First-principles data

(0001)-oriented beta-germanium nitride surface, 6.2 Å slab by LDA → E_vac − E_CBM 5.18 eV
(100)-oriented GeSc2SeTe3 surface (Imm2, #44), 8.6 Å slab by PW91 → E_vac − E_CBM 4.17 eV